DFT results

Q: What does SG4 give for a substitutional antimony impurity at the silicon site (site 3 of 5) in Ge3Si5 (P2/m, no. 10) (1 out of 20)?
A: The energy of substitution is 0.80 eV.

Q: What does r2SCAN meta-GGA give for the (001) surface of YRe4Si2 (P42/mnm) (8.2 Å film)?
A: The avg. NN distance rNN is 2.501 Å, the film thickness t from the outermost nuclear positions is 6.321 Å and the minimum interatomic distance is 2.367 Å.

Task: estimate the DD-PBE0 result for a substitutional phosphorus impurity at the nitrogen site (site 3 of 8) in InAlN2 (Pm, no. 6) (1 out of 16).
Answer: calculated widest gap in the density of states around EF 2.143 eV and calculated energy gap between occupied and unoccupied states 2.143 eV
Experimentally, Al0.5In0.5N (alloy, wurtzite, P63mc) has an optical gap of 2.56 eV (film, sputtered on sapphire, degenerate n-type 10^20-10^21 cm-3, Burstein-Moss shifted).

Task: estimate the r2SCAN+rVV10 result for a substitutional niobium impurity at the tungsten site in a sheet of WMoSSe3 (1 out of 6).
Answer: energy of substitution -0.86 eV

Task: estimate the HSE06 hybrid DFT result for Ag2SnS2Se (Cmc21, no. 36).
Answer: volume per atom 25.9 Å³/atom

Q: What does DFT (PBEsol) give for the (110) surface of NbRh (Pmma) (3.7 Å film)?
A: The calculated VBM–CBM gap is 0.00 eV.
Experiment gives bulk NbRh (phase not stated) a band gap of 0 eV (a metal, no gap).

Q: What does OFR2 give for a substitutional arsenic impurity at the vanadium site in A15 V3Au (Pm-3n, no. 223) (1 out of 24) (remark: doubtful: it includes the strain energy of another functional's geometry)?
A: The energy of substitution is 0.17 eV.

Task: estimate the r2SCAN meta-GGA result for GaAl4As2Sb3 (I-4m2, no. 119).
Answer: lattice parameter a 4.228 Å and unit-cell edge length c 29.88 Å